With r²SCAN, we obtain for an O atom (bonded to 1 In, 2 Ga and 1 Zn; 3.85 Å from the defect) at an O vacancy holding one H (charge +1; as H on metal; the missing O was bonded to 1 In, 1 Ga and 2 Zn; nearest metals Zn at 2.1 Å, Ga at 2.1 Å, In at 2.1 Å, Zn at 2.3 Å and Zn at 3.3 Å) in am-InGaZnO4 (remark: such values missed their lab check; a learned potential made the glass) a quadrupole coupling C_Q of ¹⁷O of -1.77 MHz and a field-gradient asymmetry η of 0.21.